Within TPSS, Cd5SeTe4 [Cm] is found to have a hole mass (harmonic mean over directions) of 0.188 m_e.
Within DFT-PBEsol, Mg3S2Te [P31m] (remark: doubtful) is found to have a hole mass (harmonic mean over directions) of 0.982 m_e.
Cs3RbWSeO6 [P3] was studied in DFT (LDA) (remark: doubtful), where its hole mass (harmonic mean over directions) equals 1.078 m_e.
Within PBE+D3(BJ), GaAlSbP [Cm] is found to have a hole mass (harmonic mean over directions) of 0.168 m_e.